| compound | system | method | remark | result |
|---|---|---|---|---|
| adsorbate-free W(110) surface | ordered monolayer of the carboxylic acid C13H10O2 (R-COOH → RCOO* + ½ H2, R = biphenyl-4-yl), 4.72 molecules per nm², 2 per cell | optB88-vdW on rev-vdW-DF2 geometries | not checked against measurements | ΔE_rxn per molecule (vs uncoated surface + gas, negative if favourable) -3.19 eV |
| adsorbate-free Cu(111) surface | ordered monolayer of the amine C6H7N (R-NH2 → RNH2*, R = phenyl), 3.64 molecules per nm², 1 per cell | rev-vdW-DF2 | not checked against measurements | ΔE_rxn per molecule (vs uncoated surface + gas, negative if favourable) -0.86 eV; area-normalized reaction energy with respect to the uncoated substrate and the vapor (negative values favorable) -3.1 eV/nm²; bare-substrate work function 5.07 eV |
| bare Ru(0001) | ordered monolayer of the carboxylic acid C9H18O2 (R-COOH → RCOO* + ½ H2, R = octyl), 5.29 molecules per nm², 1 per cell | r²SCAN+rVV10 on rev-vdW-DF2 geometries | not checked against measurements | ΔE_rxn per molecule (vs uncoated surface + gas, negative if favourable) -2.03 eV; bare-substrate work function 5.17 eV |
| alpha-phase Al2O3 with a clean exposed (0001) plane | ordered monolayer of the sulfonic acid C10H5F17O3S (R-SO3H → RSO3* + H*, R = 1H,1H,2H,2H-perfluorodecyl, H* on a surface anion), 3.41 molecules per nm², 2 per cell | optB88-vdW on rev-vdW-DF2 geometries | not checked against measurements | ΔE_rxn per molecule (vs uncoated surface + gas, negative if favourable) -4.08 eV |
| adsorbate-free Mo(110) surface | ordered monolayer of the phosphonic acid C12H24F3O3P (R-PO(OH)2 → RPO3H* + ½ H2, R = 12,12,12-trifluorododecyl), 3.58 molecules per nm², 1 per cell | BEEF-vdW on rev-vdW-DF2 geometries | not checked against measurements | ΔE_rxn per molecule (vs uncoated surface + gas, negative if favourable) -3.15 eV; bare-substrate work function 4.79 eV |
| adsorbate-free monoclinic HfO2(-111) surface | ordered monolayer of the carboxylic acid C12H24O3 (R-COOH → RCOO* + H*, R = 11-hydroxyundecyl, H* on a surface anion), 2.29 molecules per nm², 1 per cell | rev-vdW-DF2 | not checked against measurements | ΔE_rxn per molecule (vs uncoated surface + gas, negative if favourable) -3.36 eV; area-normalized reaction energy with respect to the uncoated substrate and the vapor (negative values favorable) -7.7 eV/nm² |